{"compound": "AuCl3", "space_group": "#14", "method": "HSE", "calculated band gap [eV]": 2.35}